In2Ga4Se3S3 (Cm) by PBE+D3(BJ) -> theoretical widest gap near the Fermi level 0.861 eV, theoretical gap between filled and empty levels 0.861 eV
Ca4ZnO5 (I4/m), Ca-site Ga (Ga_Ca), with 25% gallium by DFT (LDA) -> theoretical widest gap near the Fermi level 1.081 eV, theoretical gap between filled and empty levels 0.000 eV
SnSiGe2 (Pm), neutral interstitial Si (Si_i), 24-atom simulation cell by DFT-PBEsol -> density of states within about 0.4 eV of the Fermi level 0.162 states/eV per atom
HfZrSe4 (C2/m), two-dimensional crystal, 2-layer by rev-vdW-DF2 -> electron affinity 5.4 eV